Simulation summary

When gaseous MoCl(CO)⁺ (cation of: carbonylchloromolybdenum) is calculated with ωB97M-V//ωB97X-D3(BJ), the spin degeneracy of the electronic ground state is 5.
We ran ωB97M-V//ωB97X-D3(BJ) on gaseous Ir(cyclo[CH2CHCHCHCHCH])(EtCp) and found that its ground-state spin degeneracy 2S+1 is 2.
We ran ωB97M-V//ωB97X-D3(BJ) on gaseous Zr(OMe)⁻ (anion of: methoxozirconium) and found that its spin degeneracy of the electronic ground state is 3.
We ran ωB97M-V//ωB97X-D3(BJ) on gaseous MnCp2 (name: bis(cyclopentadienyl)manganese) (remark: a ground state's spin is unsure) and found that its spin degeneracy of the electronic ground state is 2.
We ran ωB97M-V//PBE0-D3(BJ) on gaseous Ge(NMe2)3 and found that its ground-spin-state multiplicity is 2.
When gaseous Ru(cyclo[C(CH(CH2)(CH3))CHCHC(CH3)CHCH])(chd) (chd: 1,3-cyclohexadiene) is calculated with ωB97M-V//ωB97X-D3(BJ), the ground-state spin degeneracy 2S+1 is 2.
We ran ωB97M-V//ωB97X-D3(BJ) on gaseous Rh(NH2)2 (name: diamidorhodium) and found that its spin degeneracy of the electronic ground state is 2.
We ran ωB97M-V//PBE0-D3(BJ) on gaseous Ga(triaz) (triaz: 1,3-diisopropyltriazenido) and found that its ground-spin-state multiplicity is 1.
When gaseous MoHBr3 is calculated with ωB97M-V//PBE0-D3(BJ), the ground-spin-state multiplicity is 3.
When gaseous Ni(CH3N(CH3)CHCH(CH3)O)(dmap) (dmap: 1-dimethylamino-2-propoxide) is calculated with ωB97M-V//ωB97X-V (remark: spin-contaminated), the ground-state spin degeneracy 2S+1 is 2.
We ran ωB97M-V//PBE0-D3(BJ) on gaseous Cr(dmp)3 (dmp: 3-dimethylaminopropyl) and found that its ground-spin-state multiplicity is 4.
When gaseous IrO4⁺ (cation of: iridium tetroxide) is calculated with ωB97M-V//ωB97X-D3(BJ), the spin degeneracy of the electronic ground state is 1.
When gaseous Rh(O2CH)3⁻ (anion of: tris(formato)rhodium) is calculated with ωB97M-V//ωB97X-D3(BJ), the spin degeneracy of the electronic ground state is 2.
We ran ωB97M-V//ωB97X-D3(BJ) on gaseous ZrClBr2⁻ (anion of: dibromochlorozirconium) (remark: a ground state's spin is unsure) and found that its spin degeneracy of the electronic ground state is 3.
We ran ωB97M-V//ωB97X-D3(BJ) on gaseous MoO2Br and found that its ground-state spin degeneracy 2S+1 is 2.
We ran ωB97M-V//ωB97X-D3(BJ) on gaseous B(NH3)⁻ (in loosely held pieces, anion of: ammineboron) and found that its spin degeneracy of the electronic ground state is 1.
When gaseous HfCpBr2⁻ (anion of: dibromo(cyclopentadienyl)hafnium) is calculated with ωB97M-V//ωB97X-D3(BJ) (remark: a ground state's spin is unsure), the spin degeneracy of the electronic ground state is 1.
When gaseous SeS2 (name: selenium disulfide) is calculated with ωB97M-V//ωB97X-D3(BJ) (remark: spin-contaminated), the spin degeneracy of the electronic ground state is 1.
When gaseous PtI4⁻ (anion of: platinum tetraiodide) is calculated with ωB97M-V//ωB97X-D3(BJ), the spin degeneracy of the electronic ground state is 2.
When gaseous NiF3⁻ (anion of: nickel trifluoride) is calculated with ωB97M-V//ωB97X-D3(BJ), the spin degeneracy of the electronic ground state is 3.
We ran ωB97M-V//ωB97X-D3(BJ) on gaseous BMe(OiPr)⁻ (anion of: isopropoxo(methyl)boron) and found that its spin degeneracy of the electronic ground state is 1.
We ran ωB97M-V//PBE0-D3(BJ) on gaseous Ga(OMe) and found that its ground-spin-state multiplicity is 1.
We ran ωB97M-V//ωB97X-D3(BJ) on gaseous VO(OH)⁺ (cation of: hydroxooxovanadium) and found that its spin degeneracy of the electronic ground state is 2.
When gaseous RuO2F2⁻ (anion of: difluorodioxoruthenium) is calculated with ωB97M-V//ωB97X-D3(BJ), the spin degeneracy of the electronic ground state is 2.
When gaseous IrCl is calculated with ωB97M-V//PBE0-D3(BJ) (remark: spin-orbit coupling is treated only roughly), the ground-spin-state multiplicity is 3.
When gaseous MoCl5(NHMe2)⁺ (cation of: pentachloro(dimethylamine)molybdenum) is calculated with ωB97M-V//ωB97X-D3(BJ) (remark: a ground state's spin is unsure), the spin degeneracy of the electronic ground state is 1.
We ran ωB97M-V//ωB97X-D3(BJ) on gaseous WF(OH) (name: fluoro(hydroxo)tungsten) (remark: a ground state's spin is unsure) and found that its spin degeneracy of the electronic ground state is 3.
When gaseous Rh(Me-amd)⁺ (cation of: (N,N'-dimethylacetamidinato)rhodium) is calculated with ωB97M-V//ωB97X-D3(BJ), the spin degeneracy of the electronic ground state is 2.
When gaseous Hf(OH)⁻ (anion of: hydroxohafnium) is calculated with ωB97M-V//ωB97X-D3(BJ) (remark: an electronic state is unsure; more diffuse functions might bind the anion more; the ion is at best metastable), the spin degeneracy of the electronic ground state is 3.
We ran ωB97M-V//ωB97X-D3(BJ) on gaseous CoOF⁻ (anion of: fluorooxocobalt) and found that its spin degeneracy of the electronic ground state is 4.
When gaseous V(SiH3)3⁺ (rearranged, cation of: tris(silyl)vanadium) is calculated with ωB97M-V//ωB97X-D3(BJ), the spin degeneracy of the electronic ground state is 4.
When gaseous MoOCl(NH2)⁺ (cation of: amidochlorooxomolybdenum) is calculated with ωB97M-V//ωB97X-D3(BJ), the spin degeneracy of the electronic ground state is 2.